Simulation summary

- alpha-quartz SiO2 [P3221]: DFT-PBE energy difference ΔE with respect to the C2 phase -30.51 meV atom⁻¹
- MgZnO2 [P3m1]: rigid-ion Morse (force field) energy difference ΔE with respect to the C2 phase -21.01 meV atom⁻¹